Computed values

β-Si$_3$N$_4$(0001) surface terminated with 6.0 OH and 6.0 NH per nm², band of the symmetric N-C stretch of CH3 bonded to N (3 modes per cell) at the reacting site after the step O-H* + Hf(NMe2)4 → O-Hf(NMe2)3* + HNMe2, 1.5 nm² cell
functional: r2SCAN+rVV10
remark: such values missed their lab check in r2SCAN+rVV10; the product may have lower forms
harmonic wave number of the lowest-energy mode in the band: 953 cm⁻¹
ν̃_harm of the band's highest-wavenumber component: 961 cm⁻¹
harmonic infrared absorption frequency for surface-normal polarisation: 961 cm⁻¹
harmonic vibrational wavenumber for polarisation in the surface plane: 955 cm⁻¹

amorphous In-Ga oxide (In:Ga = 1:2), O atom (of a hydroxyl; neighbours Ga at 2.00 Å (which has 5 O), Ga at 2.14 Å (6 O), In at 2.32 Å (5 O); H at 0.987 Å; 0.99 Å from the defect) at interstitial H (charge -1; as a hydroxyl; nearest metals Ga at 2.5 Å, Ga at 2.5 Å, Ga at 2.5 Å, Ga at 2.6 Å and In at 2.8 Å)
functional: r2SCAN ΔSCF
remark: a learned potential made the glass; metals trap two of the electrons, and in HSE06 such forms are almost never as stable as charge +1; includes a lasting rearrangement of the glass; without the cell's charged background, about 0.2 eV higher per unit of positive charge
ΔBE(O 1s) relative to the O mean in the defect-free film: 0.61 eV

gas-phase dissociation SbCl2(NEt2)⁻ → SbCl(NEt2) + Cl⁻
functional: ωB97M-V//ωB97X-D3(BJ)
remark: not checked against measurements
fragmentation energy at 0 K: 1.39 eV

P_Si + H near the HfO$_2$/Si(001) interface, 3.1 Å into the Si from interface 1, the upper (001) face of Si against HfO2
functional: DFT-HSE06
remark: one site in one model; shallow levels aren't counted; its depth differs with its charge
charge state stable for all Fermi levels in the Si band gap: 2 e

threefold-coordinated Si atom (two Si neighbors, one O neighbor, one dangling bond) near the substrate interface in Si(001)/SiO$_2$/HfO$_2$ model 2, 0.5 Å into the Si from interface 1, the upper (001) face of Si against SiO2, total charge 0, reaction: Si• + HCl → Si-Cl + H
functional: RPBE
remark: one path at one site in one model; not checked against measurements
activation barrier in the forward direction: 0.48 eV
reverse activation energy: 0.29 eV
energy of the final state relative to the initial state: 0.19 eV

vacancy-compensated Y-doped Pca2₁ ZrO$_2$, Y on 12.5% of cation sites and vacancies on 3.12% of O sites, (001) film at -2% biaxial strain, one quasi-random Zr28Y4O62 cell, single domain, axis 1 the long one and 3 along the polarization as counted from fluorite
functional: DFT-PBEsol
remark: not checked against measurements; a more distorted form of the stress-free polar phase is lower; linear only in small strains
piezoelectric constant e$_{31}$: 3.65 C/m2
piezoelectric constant e$_{32}$: -1.96 C/m2
piezoelectric constant e$_{15}$: 0.29 C/m2
piezoelectric constant e$_{24}$: 1.12 C/m2

monoclinic HfO$_2$, defect pair of Hf-site Sc and Hf-site Mg, charge -1
functional: DFT-r2SCAN
Bader charge on a single Hf atom at 4.4 Å from the defect centre: 2.64 e
Bader charge on a single Hf atom at 4.5 Å from the defect centre: 2.64 e

gaseous BMe2(dmae), name: (2-dimethylaminoethoxy)dimethylborane
functional: ωB97X-D3(BJ)
distance from the B centre to the nearest ligand C atom: 1.608 Å
longest centre–ligand distance r$_{max}$(B–C): 1.623 Å
B-O internuclear distance: 1.467 Å
B-N internuclear distance: 1.730 Å
C-B-C bond angle: 114 degrees
min ∠C-B-N: 108 degrees

pre-reaction complex of the gas-phase oxidative addition CoCl$_2$ + N$_2$H$_4$ → Co(NH$_2$)$_2$Cl$_2$, quartet
functional: r2SCAN-D4//ωB97X-D3(BJ)
remark: not checked against measurements
ΔH(298 K) relative to separated reactants: -125.0 kJ/mol

diamond cubic Si (space group Fd-3m), In on Si's site next to interstitial Cr, net spin 4 μB at charge +1 and 5 μB at charge 0
functional: DFT-r2SCAN
remark: such values missed their lab check
reorganisation energy λ for q = +1, starting at the q = 0 equilibrium geometry: 0.07 eV
S$_{HR}$ in charge state +1, from the geometry of charge state 0: 3.8
effective mode energy in charge state +1, one-dimensional +1/0 configuration coordinate: 17 meV
reorganisation energy λ for q = 0, starting at the q = +1 equilibrium geometry: 0.07 eV
S$_{HR}$ in charge state 0, from the geometry of charge state +1: 3.9
effective mode energy in charge state 0, one-dimensional +1/0 configuration coordinate: 17 meV

amorphous indium-zinc oxide (2:1 In:Zn), In atom (bonded to 5 O; to 6 O without the defect; 2.49 Å from the defect) at an O vacancy (charge 0; the missing O was bonded to 4 In; nearest metals In at 2.0 Å, In at 2.0 Å, In at 2.5 Å, In at 2.6 Å and In at 3.3 Å)
functional: HSE06 on r2SCAN geometries
remark: such values missed their lab check, which had only other elements; a learned potential made the glass; it may ionize in a larger cell; includes a lasting rearrangement of the glass
C_Q (e²qQ/h) of ¹¹⁵In: 290 MHz

wurtzite GaN (0001) film sandwiched between short-circuited VO$_2$-terminated SrVO$_3$(001) electrodes, 8 cation planes thick, cubic perovskite SrVO3 strained to fit the film, abrupt single-domain model
functional: LDA on r2SCAN+rVV10 geometries
remark: the same calculation in HSE06 missed its lab check; an electrode reconstructed; sensitive to spin; a band edge is near the Fermi level in r2SCAN+rVV10, so carriers may spill into the film; in GaN, electron barriers came out too high and hole barriers too low
electron Schottky barrier height with polarization pointing away from the interface: 1.28 eV
electron barrier height for polarization directed toward the interface: -0.19 eV
p-type SBH (polarization away from the interface): 0.70 eV
p-type SBH (polarization into the interface): 2.17 eV

SiC (space group #216), Cr_Si substitutional defect at a 90° Shockley partial with Si core, Burgers vector 1/6⟨112⟩, line along ⟨110⟩, glide plane (111), core structure: glide set, with the double-period reconstruction, one defect per 12.3 Å of line
functional: HSE06 on r2SCAN geometries
remark: not checked against measurements
ground-state charge of the core-segregated defect with E$_F$ at the middle of the band gap: 1 e
equilibrium charge state q in the bulk for E$_F$ = E$_{VBM}$ + E$_g$/2: 0.00 e
(+1/-1) transition level above the bulk valence band maximum for the defect at the dislocation core: 1.69 eV
charge transition level ε(+1/0) in the bulk, relative to the VBM: 0.12 eV

extra H atom placed interstitially in amorphous In-Ga-Sn-Zn oxide with In:Ga:Sn:Zn = 2:1:1:2, 145-atom sample no. 6
functional: DD-PBE0
remark: a learned potential made the glass; the activation energy is too high, to judge by measurements on In-Ga-Zn oxides
percolation barrier for migration, referenced to the deepest site, charge +1: 1.66 eV

the reaction Ir(acac)(CO)2(g) + 27/2 O3(g) → Ir(s) + 7 CO2(g) + 27/2 O2(g) + 7/2 H2O(g), acac: acetylacetonate
functional: rev-vdW-DF2
remark: this method missed its lab check, putting depositions too far uphill
electronic energy change of the reaction, ΔE: -46.32 eV
Gibbs reaction energy at 200 °C, all gases at 1 bar each: -52.47 eV
Gibbs reaction energy at 300 °C, all gases at 1 bar each: -53.79 eV
Gibbs reaction energy at 400 °C, all gases at 1 bar each: -55.08 eV

Ag (space group #225), Ti dissolved
functional: PBEsol on r2SCAN geometries
remark: the same calculation in r2SCAN missed its lab check on differences between solutes
equilibrium activation energy for diffusion by the vacancy mechanism, relative to its most stable site: 1.99 eV

gaseous AsH(NEtMe)2⁻, doublet, anion of: bis(ethylmethylamino)arsine
functional: ωB97X-D3(BJ)
remark: the ion is at best metastable
zero point energy (ZPE): 6.154 eV

GaN, defect pair of F in an interstitial position and Ga-site Zn, charge -1, Cs symmetry, local vibrational mode: the highest of 6, mostly of atoms other than the defect's F
functional: DFT-r2SCAN
remark: may lie within the host's longitudinal optical band
harmonic frequency: 773 cm⁻¹

arsenic-doped diamond (Fd-3m, 3.12% of C sites substituted, 5.5×10²¹ cm⁻³), periodic array of neutral dopants, at the undoped r2SCAN lattice, no spin-orbit coupling
functional: HSE06 on r2SCAN geometries
remark: not checked against measurements; the Fermi level is uncertain
penetration of the Fermi level into the conduction band: 0.617 eV

amorphous Ga-Zn oxide (Ga:Zn = 1:1), O atom (bonded to 1 Ga and 3 Zn; 3.48 Å from the defect) at an O vacancy (charge 0; the missing O was bonded to 2 Ga and 1 Zn; nearest metals Ga at 1.2 Å, Ga at 1.6 Å, Zn at 2.1 Å, Zn at 2.8 Å and Ga at 3.2 Å)
functional: DFT-r2SCAN
remark: not checked against measurements; a learned potential made the glass; with the core hole its sign may differ
O 1s binding energy shift in the initial-state approximation, relative to the O mean in the pristine film: 0.06 eV
initial-state oxygen 1s core-electron binding energy minus that of the same atom without the defect: -0.03 eV

gas-phase protolysis SiH(CH3)3 + CH3C(O)OH → SiH(CH3)2(OC(CH3)(O)) + CH4
functional: transition-state theory with Eckart tunneling on ωB97M-V//ωB97X-D3(BJ)
remark: this method missed its lab check on rates
log10 of the high-pressure-limit rate constant (cm³ molecule⁻¹ s⁻¹) at 100 °C: -36.4
log10 of the high-pressure-limit rate constant (cm³ molecule⁻¹ s⁻¹) at 200 °C: -32.0
log10 of the high-pressure-limit rate constant (cm³ molecule⁻¹ s⁻¹) at 300 °C: -29.1
log10 of the high-pressure-limit rate constant (cm³ molecule⁻¹ s⁻¹) at 400 °C: -27.0

Ni(Me-amd)2 adsorbed on Ni/Si-terminated NiSi(010) (axes b < a < c), Me-amd: N,N'-dimethylacetamidinate
functional: rev-vdW-DF2
remark: the surface itself rearranges; some starts fell apart, so it may be short-lived
ΔZPE_ads: 0.11 eV
net charge of the adsorbed species by Bader analysis: -1.24 e
change in work function due to adsorption of one adsorbate per 1.73 nm²: -1.54 eV
highest-frequency harmonic mode of the adsorbate: 3074 cm⁻¹

polar orthorhombic (Pca21) HfO2 with La on 6.25% of the cation sites and compensating vacancies on 1.56% of the O sites, (001) film at +1% biaxial strain, one quasi-random Hf30La2O63 cell, uniform polarization reversal through the tetragonal structure
functional: HSE06 on r2SCAN+rVV10 geometries
remark: the tetragonal structure is no minimum here, so the path may pass by others
calculated band gap (at the transition state): 5.11 eV

amorphous oxide with a metal composition of In:Ga:Zn = 4:1:1, O atom (bonded to 3 In and 1 Zn; 2.56 Å from the defect) at an O vacancy with one H 4.1 Å away (charge -1; as H on metal; the missing O was bonded to 3 In and 1 Ga; the metals nearest to the vacant site are In at 1.6 Å, In at 1.7 Å, In at 2.5 Å, In at 3.3 Å and In at 3.4 Å)
functional: DFT-r2SCAN
remark: such values missed their lab check; a learned potential made the glass; it may ionize in a larger cell; metals trap two of the electrons, and in HSE06 such forms are almost never as stable as charge +1
C_Q (e²qQ/h) of ¹⁷O: -4.21 MHz
electric-field-gradient (EFG) asymmetry η: 0.48